Computed values

Sc₂SbO₂ (No. 139), Mo(Sb) center, 1 out of 5
functional: DFT-r2SCAN
substitution energy E_sub: 2.49 eV

GaSe (P-6m2), Au substituting for Se (site 2 of 2), 1 in 16
functional: HSE06+D3(BJ)
remark: doubtful: it includes the strain energy of another functional's geometry
substitution energy E_sub: 2.79 eV

MgScZnIn (No. 216), Au(Mg) center, 1 out of 8
functional: MS0
remark: doubtful: it includes the strain energy of another functional's geometry
substitution energy E_sub: -0.20 eV

CdIn4Sb4S (Cm), Ge substituting for Sb (site 4 of 4), 1 in 12
functional: rev-vdW-DF2
remark: doubtful: it includes the strain energy of another functional's geometry
substitution energy E_sub: 0.88 eV

Fe₆AlGe (No. 123), As(Ge) center, 1 out of 4
functional: DFT-r2SCAN
substitution energy E_sub: 0.13 eV

cubic BaSnO3 (Pm-3m), Ru substituting for Sn, 1 in 8
functional: DFT-PBEsol
substitution energy E_sub: 2.87 eV

D019 WIr₃ (No. 194), Ti(Ir) center, 1 out of 18
functional: DFT-r2SCAN
substitution energy E_sub: -0.55 eV

Mo₂Ru₃Ni₃ (No. 187), Pt(Ru) center, 1 out of 9
functional: DFT-r2SCAN
substitution energy E_sub: -0.61 eV

Mg₂Hf₂Ti (No. 139), Li(Mg) center, 1 out of 10
functional: r2SCAN+SOC
remark: doubtful: it includes the strain energy of another functional's geometry
substitution energy E_sub: 0.27 eV

ordered Ta₀.₉₃₇₅Nb₀.₀₆₂₅ (No. 65), Ti(Ta) center (site 2 of 7), 1 out of 45
functional: DFT-r2SCAN
substitution energy E_sub: 0.18 eV

LuCu₂O₄ (No. 88), Hg(Cu) center, 1 out of 8
functional: MACE-MPA-0 (machine-learned potential)
substitution energy E_sub: 1.49 eV

Cs2GeClBr5 (I4mm), Sn substituting for Ge, 1 in 4
functional: SCAN
remark: doubtful: it includes the strain energy of another functional's geometry
substitution energy E_sub: -1.27 eV

La₂Pd₄GaAl₃ (No. 21), Zr(La) center, 1 out of 6
functional: DFT-r2SCAN
substitution energy E_sub: 1.27 eV

CrVO4-type InPO₄, Tl(In) center, 1 out of 6
functional: DFT-r2SCAN
substitution energy E_sub: 2.94 eV

Ti₆Ir₇Al₁₆ (No. 225), Ta(Ti) center, 1 out of 6
functional: AM05
remark: doubtful: it includes the strain energy of another functional's geometry
substitution energy E_sub: 0.25 eV

Sr₂IrAuC (No. 123), Si(C) center, 1 out of 6
functional: DFT-HSE06
substitution energy E_sub: 0.85 eV